Calculated properties

HfS2 (P-3m1) with Cl on 2.08% of the S sites (6.2×10²⁰ cm⁻³), bulk layered crystal, periodic array of neutral dopants, at the undoped r2SCAN+rVV10 lattice, no spin-orbit coupling; HSE06 on r²SCAN+rVV10 geometries (remark: this method missed its lab check); m*_e,opt of the undoped host in the RBA at matched carrier density 0.663 m0; bare plasma energy for the same number of electrons in the rigid bands of the undoped host 1.14 eV
Si-doped InAlP₂ (P-4m2, 1.4×10²¹ cm⁻³, 12.5% of Al sites substituted), neutral dopants arranged periodically in an ordered alloy, fixed undoped r2SCAN cell, without spin-orbit interaction; TASK on r²SCAN geometries (remark: the same calculation in HSE06 missed its lab check; the sampled k-points may miss some valleys); m*_opt (undoped host + jellium, same electron concentration) 0.455 m0; unscreened ω_p of the jellium-compensated pristine host at equal electron concentration 2.03 eV